Crystal	Space group	System	Functional	Calculated VBM–CBM gap [eV]
Mg2Cu6B	No. 225	-	r2SCAN	0.00
Ti2Mo	No. 69	on the lattice of V2Mo	SOGGA	0.00